DFT results

Calculations on a Hf atom (bonded to 6 O at 2.04 to 2.29 Å; 2.2 Å from the defect's centre; 1.4 Å into the monoclinic HfO2 from the interface) at an O vacancy (charge +1; spin moment 1 μB; 1.5 Å into the monoclinic HfO2 from the interface) in a stack of m-phase HfO2(001) on an amorphous SiO2 layer with HSE06 ΔSCF (remark: atoms' shifts narrowly missed their lab check; one small model of the interface; the mean of any spin-split line; the frozen core made Hf's shifts 21% too large in test molecules) yield a Hf 4f CLS vs. the average BE in the defect-free m-HfO2 interior of 0.75 eV.
With r2SCAN ΔSCF, we obtain for Al on the Hf site next to a missing O atom in monoclinic hafnia (charge -1, on the O site with 4 Hf at 2.14 to 2.25 Å, atom: Hf with 6 O at 2.06 to 2.24 Å, 2.1 Å from the defect) (remark: such values missed their lab check, which had only other elements; the frozen core may make Hf's shifts 10 to 20% too large) a change in hafnium 4f binding energy from its perfect-crystal value of -0.98 eV, an initial-state Hf 4f binding-energy shift with respect to the pristine crystal of -0.54 eV and a final-state contribution to the Hf 4f core-level shift relative to the perfect crystal of -0.44 eV.
With HSE06 ΔSCF on r2SCAN geometries, we obtain for a missing O atom in HZO (HfZrO4) [Pc] (polar orthorhombic phase, Hf and Zr in alternate (001) planes, charge +2, on the O site with 2 Hf at 2.04 to 2.14 Å and 1 Zr at 2.17 Å, atom: Hf with 6 O at 2.04 to 2.17 Å, 2.3 Å from the defect) (remark: such values missed their lab check, which had only other elements; the frozen core may make Hf's shifts 10 to 20% too large) a change in hafnium 4f binding energy from its perfect-crystal value of 0.51 eV.
With r2SCAN ΔSCF, we obtain for a Hf atom (bonded to 6 O at 2.03 to 2.38 Å and 1 Cl at 2.64 Å; bonded to the added Cl; 3.5 Å into the amorphous HfO2 from the electrode's outer plane) at interstitial Cl (2.3 Å into the amorphous HfO2 from the electrode's outer plane) in a stack of metal-insulator-metal stack (amorphous HfO2, TiN(001) electrodes, O excess of 5.2 atoms/nm²) (remark: atoms' shifts narrowly missed their lab check; one small model of the interface; the stack has a lower, rebuilt form; includes a wider rearrangement of the stack; the shift's zero is unsure by a few tenths of an eV; the frozen core made Hf's shifts 21% too large in test molecules) a Hf 4f CLS vs. the mean BE 3–5.5 Å from the metal in defect-free a-HfO2 of 0.25 eV.